DFT results

When the (11-21) surface of ScIr3B2 (P6/mmm) (outermost layer Ir, subsurface ScIr2B2 and, on the other side, outermost layer ScIr2B2, subsurface Ir) is calculated with r²SCAN, the mean specific surface energy is 2.02 J/m^2 and the azimuthally averaged mean surface stress (tensile > 0) is 3.5 N/m.